{"compound": "aqueous [Hf(C₇H₄O₃)(OH)₂(H₂O)₃] complex", "system": "distorted capped trigonal prismatic, singlet, ligand bound by 1 carboxyl O and 1 phenolic O; ligand, in any protonation state: salicylate", "method": "B3LYP-D4/C-PCM with no outer waters", "bond length from Hf to the ligand's phenolic O [Å]": 2.085, "bond length from Hf to the ligand's carboxyl O [Å]": 2.125, "shortest bond length from Hf to hydroxide [Å]": 2.016, "longest bond length from Hf to hydroxide [Å]": 2.056, "shortest bond length from Hf to water [Å]": 2.311, "longest bond length from Hf to water [Å]": 2.362}